We ran transition-state theory on rev-vdW-DF2//r2SCAN+rVV10 on the etch step (*Ge)(*Si)GeCl2 + HCl(g) → (*Si)GeCl3 + *GeH (HCl breaking the Ge-Ge back bond; once the site has reacted with 1 HCl) on Cl/Si0.5Ge0.5(100)-(2×1) at a coverage of one Cl on each dimer atom (at the Ge that starts bonded to Cl at 2.17, Cl at 2.18, Si at 2.41 and Ge at 2.45 Å, whose 2.45 Å bond breaks, 1.22 nm² cell) (remark: r2SCAN+rVV10 missed its lab check on barriers; includes the strain of a crowded layer; one random arrangement of the alloy) and found that its log10 of the elementary-step rate per free surface site in s⁻¹ from the gas at p = 1 Torr and T = 25 °C is -20.4, its log10 of the elementary-step rate per free surface site in s⁻¹ from the gas at p = 1 Torr and T = 250 °C is -10.6, its log10 of the elementary-step rate per free surface site in s⁻¹ from the gas at p = 1 Torr and T = 600 °C is -5.2, its log₁₀[k(25 °C)/s⁻¹] for reaction from the adsorbed complex is -14.2 and its log₁₀[k(250 °C)/s⁻¹] for reaction from the adsorbed complex is -3.4. When the etch step (*O)2Si(OH)2 + H3PO4(g) → (*O)Si(OH)2(OPO(OH)2) + *OH (H3PO4 breaking the Si-O back bond; once the site has reacted with 1 H2O) on a-SiO2 (4.1 OH/nm²) (scission of the 1.63 Å bond at the Si with starting Si-O bonds of 1.61, 1.63, 1.63 and 1.63 Å, in-plane cell area 1.45 nm²) is calculated with transition-state theory on r2SCAN+rVV10 (remark: this method missed its lab check on barriers; a higher saddle may lie on the way; one patch of a glass that a learned potential made; one site of one small amorphous model; the surface is metastable, as it has a lower form), the log10 of the elementary-step rate per free surface site in s⁻¹ from the gas at p = 1 Torr and T = 600 °C is 0.8, the log₁₀[k(25 °C)/s⁻¹] for reaction from the adsorbed complex is -6.5, the log₁₀[k(250 °C)/s⁻¹] for reaction from the adsorbed complex is 1.6 and the log₁₀[k(600 °C)/s⁻¹] for reaction from the adsorbed complex is 5.9.